Calculated properties

compound & system & method & remark & result \\
\hline
surface dissociation step Si$_2$Cl$_6$* + * → SiCl$_2$SiCl$_3$* + Cl* on Co/Si-terminated CoSi$_2$(110) & - & harmonic transition-state theory on rev-vdW-DF2 & this method missed its lab check on barriers; DFT didn't follow the whole path & log10 of the forward rate constant in s⁻¹ (200 °C) 8.4; log10 of the forward rate constant in s⁻¹ (300 °C) 9.0; log10 of the forward rate constant in s⁻¹ (400 °C) 9.5; log10 of the backward rate constant in s⁻¹ (300 °C, per site at unit coverages) -1.4; log10 of the reaction probability per collision from the gas (300 °C) -3.4 \\
SiH$_3$Cl* → SiH$_2$Cl* + H* on Si-terminated PtSi(011) (b < a < c) with 5.1 F nm⁻² preadsorbed & slab area 1.58 × 10⁻¹⁴ cm² per cell & harmonic transition-state theory on r2SCAN+rVV10//rev-vdW-DF2 & the same calculation in rev-vdW-DF2 missed its lab check on clean surfaces' barriers & log10 of the forward rate constant in s⁻¹ (200 °C) 4.6; log10 of the forward rate constant in s⁻¹ (300 °C) 6.0; log10 of the forward rate constant in s⁻¹ (400 °C) 7.0 \\
reaction MoO(acac)2* → MoO(acac)* + acac* on Mo(111) & acac: acetylacetonate & harmonic transition-state theory on optB88-vdW//rev-vdW-DF2 & the same calculation in rev-vdW-DF2 missed its lab check on barriers; the saddle has no imaginary mode on a rigid slab; the barrier may be far too high, as the path may not begin at the reactant's lowest pose; DFT didn't follow the whole path & log10 of the forward rate constant in s⁻¹ (200 °C) 9.2; log10 of the forward rate constant in s⁻¹ (300 °C) 9.7; log10 of the forward rate constant in s⁻¹ (400 °C) 10.1; log10 of the backward rate constant in s⁻¹ (300 °C, per site at unit coverages) 5.7 \\
surface reaction CHCO_ads → CHC_ads + O_ads on single-crystal Rh(100) & - & harmonic transition-state theory on optB88-vdW//rev-vdW-DF2 & the same calculation in rev-vdW-DF2 missed its lab check on barriers & log10 of the forward rate constant in s⁻¹ (200 °C) -6.5; log10 of the forward rate constant in s⁻¹ (300 °C) -3.2; log10 of the forward rate constant in s⁻¹ (400 °C) -0.8; log10 of the backward rate constant in s⁻¹ (300 °C, per site at unit coverages) -4.1 \\
decomposition of adsorbed Al(N(CH$_3$)$_2$)(Me-amd) to adsorbed Al(Me-amd) and adsorbed N(CH$_3$)$_2$ on the Al/Ru-terminated (110) surface of RuAl & Me-amd: N,N'-dimethylacetamidinate & harmonic transition-state theory on RPBE//rev-vdW-DF2 & - & log10 of the forward rate constant in s⁻¹ (200 °C) 4.8; log10 of the forward rate constant in s⁻¹ (300 °C) 6.3; log10 of the forward rate constant in s⁻¹ (400 °C) 7.3; log10 of the backward rate constant in s⁻¹ (300 °C, per site at unit coverages) 7.8 \\
the reaction CH3OH* → CH2OH* + H* on Ir(111) precovered with 3.1 acac per nm² & 1.61 nm² cell, acac: acetylacetonate & harmonic transition-state theory on optB88-vdW//rev-vdW-DF2 & the same calculation in rev-vdW-DF2 missed its lab check on clean surfaces' barriers; the layer has a lower arrangement that the search missed; the search may have missed a lower arrangement of the layer & log10 of the forward rate constant in s⁻¹ (200 °C) -2.9; log10 of the forward rate constant in s⁻¹ (300 °C) -0.6; log10 of the forward rate constant in s⁻¹ (400 °C) 1.0; log10 of the reaction probability per collision from the gas (300 °C, if the layer doesn't block it) -12.2 \\
reaction Al(CH2CHCH2)(N(CH3)2)2* → Al(CH2CHCH2)(N(CH3)2)* + N(CH3)2* on Al-terminated Ni2Al3(10-11) & - & harmonic transition-state theory on rev-vdW-DF2 & this method missed its lab check on barriers & log10 of the forward rate constant in s⁻¹ (200 °C) 6.3; log10 of the forward rate constant in s⁻¹ (300 °C) 7.5; log10 of the forward rate constant in s⁻¹ (400 °C) 8.3; log10 of the backward rate constant in s⁻¹ (300 °C, per site at unit coverages) 1.3; log10 of the reaction probability per collision from the gas (300 °C) 0.0 \\
the reaction SiH(CH3)3* → Si(CH3)3* + H* on Ru(0001) precovered with 1.3 hfac per nm² & 1.59 nm² cell, hfac: hexafluoroacetylacetonate & harmonic transition-state theory on RPBE//rev-vdW-DF2 & an adsorbed state may be short-lived; it may split as it lands; no saddle was found on the path; may be too fast, as any rise to the separated fragments isn't counted; the reactant is unbound in this method, so this means little & log10 of the forward rate constant in s⁻¹ (200 °C) 13.0; log10 of the forward rate constant in s⁻¹ (300 °C) 13.1; log10 of the forward rate constant in s⁻¹ (400 °C) 13.1 \\